Formula  Symmetry  Case  Method  Remark  Surface energy per unit area [J/m²]
Cs2CdTe2  Ibam  (100) surface  r2SCAN+rVV10  -  0.25
MnAl2O5(10-1) slab  Cc, monoclinic  -  r2SCAN  -  1.66
ordered Hg0.25Cd0.75Te(102) slab  I-42m, tetragonal  -  r2SCAN+rVV10  -  0.34
Ti3Co4Ga(11-20) slab  R-3m, rhombohedral  -  r2SCAN  -  2.40
Ti3Mo2Ru2(02-21) slab  R-3m, rhombohedral  -  r2SCAN  -  3.01
HfZn2Al  P4/mmm  (112) surface  r2SCAN  -  1.97
Ca2ZrO4(101) slab  Pbam, orthorhombic  -  r2SCAN  -  1.21
NaScSiO4  Pnma  (010) surface  r2SCAN  -  0.88
Sr3FeGaO6(100) slab  Cmmm, orthorhombic  -  r2SCAN+U  -  0.75
Hg8Cd7PdO16(10-4) slab  P21/c, monoclinic  -  r2SCAN  -  0.74
Sr2IrTaO6  P21/c  (011) surface  r2SCAN  may be polar  1.65
Ni3GaAlSi4(100) slab  Imm2, orthorhombic  without spin polarization  r2SCAN  -  1.53
PtTe8(001) slab  C2/m, monoclinic  -  r2SCAN+rVV10  -  0.18
Al38VN39(0001) slab  P31m, trigonal  -  r2SCAN  -  2.26
AgCd2InSe4(001) slab  I-42m, tetragonal  -  r2SCAN  -  0.43
NiCuBi2(02-21) slab  P-3m1, trigonal  without spin polarization  r2SCAN  -  0.71
AgAsO3(100) slab  F-43m, cubic  -  r2SCAN  -  0.97
Sr5Sn2O9(001) slab  P42/mnm, tetragonal  terminated at a different atomic plane  r2SCAN  -  0.83
MgAuTe2(01-11) slab  P-3m1, trigonal  -  r2SCAN+rVV10  perhaps lowered by a distortion  0.27
Cr2P  P21/m  (100) surface  r2SCAN  -  1.20
Th2InSb(331) slab  Fm-3m, cubic  -  r2SCAN+rVV10  -  0.91
BaMg3Sb3(11-23) slab  P63/mmc, hexagonal  -  r2SCAN  perhaps lowered by a distortion  0.34
Rb4Nb9O16  Cm  (001) surface  r2SCAN  -  0.22
MgAl2SiP4  I-42m  (110) surface  r2SCAN  -  0.98